V_N + 2F defect close to the interface of SiO₂ on the polar faces of GaN, SiO₂/GaN interface 1, gallium-polar (0001) orientation of the GaN, 1.3 Å into the GaN | TASK (remark: one site in one model; a metastable level in HSE06; the same calculation in HSE06 missed its lab check) | transition level above valence band of GaN (+1/0): 2.64 eV | transition level above valence band of GaN (0/-1): 1.89 eV
oxygen vacancy with an added hydrogen atom near the interface of HfO₂ deposited on GaN(0001), 0.8 Å deep in a-HfO₂ on Ga-face GaN (0001), interface 1 | HSE06 (remark: one site in one model; a metastable level; the passivant doesn't stay bonded at the defect; includes a wider rearrangement of the stack; this method missed its lab check) | transition level above valence band of GaN (+3/+2): 1.99 eV | transition level above valence band of GaN (+2/+1): 0.96 eV
Ga dangling bond with three N back-bonds plus an added O atom near the interface between Al₂SiO₅ and GaN(0001), Al₂SiO₅/GaN interface 1, gallium-polar (0001) orientation of the GaN, 0.8 Å into the GaN | HISS (remark: one site in one model; a lower structure may be missing; the passivant also bonds to other atoms; includes a wider rearrangement of the stack; the same calculation in HSE06 missed its lab check) | transition level above valence band of GaN (+1/0): 0.52 eV | transition level above valence band of GaN (0/-1): 1.11 eV
Si on N's site near the interface of Si3N4 on the polar faces of GaN, 3.9 Å into the GaN from interface 1, the Ga face, (0001), of GaN against Si3N4 | r2SCAN (remark: one site in one model; a metastable level in HSE06; includes a wider rearrangement of the stack; the same calculation in HSE06 missed its lab check) | transition level above valence band of GaN (+2/+1): 2.00 eV | transition level above valence band of GaN (+1/0): 1.84 eV